compound; symmetry; system; functional; remark; result
Sr6SeTe5; C2/m; tellurium-site bismuth (BiTe) (site 1 of 3), 1 out of 15; HSE06 hybrid DFT; doubtful: it includes the strain energy of another functional's geometry; energy of substitution 2.93 eV
YCoAl2; -; (001) film, around 14 Å in thickness; BEEF-vdW; -; computed E_g 0.00 eV